| crystal | symmetry | theory | calculated VBM–CBM gap [eV] |
|---|---|---|---|
| tetragonal Ca6SnSiO2 | P4/mmm, No. 123 | SG4 | 0.00 |
| rhombohedral CoPdO3 | R3c, No. 161 | PBEsol | 0.00 |